Computed values

- SnPbSSe [Pm, #6]: LDA theoretical widest gap near the Fermi level 0.557 eV, theoretical gap between filled and empty levels 0.557 eV
- SnCd4S5 [I4/mmm, #139], neutral Cd vacancy (V_Cd) (site 2 of 2), 50-site supercell, all Δμ = 0 relative to the elemental phases: r²SCAN formation energy 1.01 eV
- wurtz-stannite HgCu2SiS4, vanadium on the Si site, 1 in every 4 substituted: r²SCAN net spin moment of the cell 1 μB, largest spin moment on one atom 1.132 μB
- (100)-oriented RhIr8 surface [I4/mmm, #139], film thickness 12.2 Å: HISS (remark: doubtful: it includes the strain energy of another functional's geometry) surface energy 3.60 J/m2
- TiBa2O4 [P21/c, #14]: GAM theoretical widest gap near the Fermi level 4.379 eV, theoretical gap between filled and empty levels 4.379 eV
- NiRhSi2 [P4mm, #99], Sb on the Si site (Sb_Si) (next to 4 Ni, 2 Rh and 4 Si), 1 in every 16 substituted: SG4 density of states within about 0.4 eV of the Fermi level 0.345 states/eV per atom
- Li2CuO2 [C2/m], S substituting for O, 1 in 12: r2SCAN0 theoretical gap between filled and empty levels 3.678 eV, net spin moment of the cell 6 μB, largest spin moment on one atom 0.756 μB
- NiRu3Zr2Si2Ge [Amm2, #38]: HSE06 (remark: doubtful: the cell and its end members may not have kept one structure) energy of mixing from Zr2Ru3NiSi3 and Zr2Ru3NiGe3 in the Amm2 structure 24.98 meV/atom
- (10-10)-oriented PtZrSi surface [P63mc, #186], film thickness 14.6 Å: MVS work function 4.92 eV
- Al2GaPt4Y [R-3m, #166], neutral Al-on-Ga antisite (Al_Ga), 32-atom supercell: r²SCAN mean outward shift of the defect site's first shell of neighbours -0.012 Å, largest shift of a host atom 0.018 Å
- In2Ag2SiS6 [Cc, #9], neutral Si-on-S antisite (Si_S) (site 2 of 6), 44-atom supercell: r²SCAN theoretical widest gap near the Fermi level 0.429 eV, theoretical gap between filled and empty levels 0.429 eV; vs observed: undoped In2Ag2SiS6 (Cc): optical gap = 2.06 eV (single crystal, 200 K)
- (001)-oriented In6Zr5Y surface [Immm, #71], film thickness 13.4 Å: HSE06 (remark: doubtful: it includes the strain energy of another functional's geometry) surface energy 1.43 J/m2
- Ti2MoAl [P4/mmm], (110) surface, 11.4 Å film: PBEsol density of states within about 0.2 eV of the Fermi level 0.988 states/eV per atom
- CrThS3 [Pnma, #62]: HISS (remark: not the ground state) largest spin moment on one atom 3.433 μB
- Sc4C2F3 [P-3m1], sheet, 1 layer: HSE06+D3(BJ) density of states within about 0.2 eV of the Fermi level 0.262 states/eV per atom
- Y5Bi4Se [I4/m], neutral Y vacancy (next to 4 Bi and 2 Se), 30-atom cell: r2SCAN+SOC density of states within about 0.4 eV of the Fermi level 0.201 states/eV per atom
- SnZrHf2Se8 [P2/m, #10], neutral Se vacancy (V_Se) (site 4 of 4), 24-site supercell, all Δμ = 0 relative to the elemental phases: HSE06+D3(BJ) (remark: doubtful: it includes the strain energy of another functional's geometry) formation energy 4.53 eV
- Cu2ZnGeTe4 [I-42m], In substituting for Ge, 1 in 4: r²SCAN lattice constant a 6.032 Å, lattice constant c 12.09 Å, mean distance from the doped site to its 4 nearest neighbours 2.779 Å, change in volume per atom 1.046 %
- (001)-oriented Cu5Co2 surface [C2/m, #12], film thickness 7.6 Å: r2SCAN+rVV10 density of states within about 0.2 eV of the Fermi level 0.542 states/eV per atom, spin polarisation near the Fermi level -44.29 %, largest spin moment on one atom 2.061 μB
- Mg6SiCTe2 [Fm-3m, #225]: LDA (remark: doubtful) mean electronic relative permittivity 13.40, long-wavelength refractive index (mean over directions) 3.660
- dolomite-type CoCaC2O6, neutral C vacancy (V_C), 40-atom supercell: r2SCAN+rVV10 (remark: doubtful: the moment doesn't fit the electron count, so bands are partly filled on this k-mesh) net spin moment of the cell 14.24 μB, largest spin moment on one atom 2.737 μB
- Bi2La8As3PTe2 [C2/m, #12]: PBEsol formation energy -1.47 eV/atom
- La2MnPt3As4 [P-4m2], neutral As vacancy (site 3 of 3), 30-atom cell: PBEsol+DMFT (remark: not the ground state) largest lasting moment of a d shell in the paramagnet 3.805 μB, largest instantaneous moment of a d shell 3.909 μB
- Ta2NbV2N5 [P3m1], Mo substituting for V (site 1 of 2), 1 in 8: r²SCAN lattice constant a 2.880 Å, lattice constant c 13.96 Å, mean distance from the doped site to its 6 nearest neighbours 2.137 Å, change in volume per atom 0.679 %
- Al3NiPtRh [P4mm, #99], neutral Ni vacancy (V_Ni), 24-atom supercell: PBEsol density of states within about 0.4 eV of the Fermi level 0.382 states/eV per atom
- Co2TaTi [P4/mmm, #123], neutral Co vacancy (V_Co), 32-site supercell, all Δμ = 0 relative to the elemental phases: PBEsol formation energy 1.70 eV
- ordered LaPt2Ga1.5Al0.5 [P-4m2, #115], neutral Pt vacancy (V_Pt) (site 2 of 3), 30-atom supercell: SOGGA density of states within about 0.4 eV of the Fermi level 0.641 states/eV per atom
- MgAg2GeO4 [I-4], (100) surface, 10.0 Å film: PBEsol ionization energy 6.05 eV
- CaRuO3, (001) film, about 8 Å thick: HSE06 (remark: doubtful) work function 4.40 eV
- La2Ir3NiP4 [P-4m2], neutral P vacancy (site 1 of 3), 40-atom cell: vdW-DF2 density of states within about 0.4 eV of the Fermi level 0.576 states/eV per atom
- CoMnGe [P63/mmc, #194], Ir on the Ge site (Ir_Ge), 1 in every 12 substituted: r²SCAN (remark: doubtful: it includes the strain energy of another functional's geometry) substitution energy 1.60 eV
- chalcopyrite InCuS2 [I-42d, #122], Ta on the Cu site (Ta_Cu), 1 in every 8 substituted: LDA (remark: doubtful: it includes the strain energy of another functional's geometry) substitution energy 2.48 eV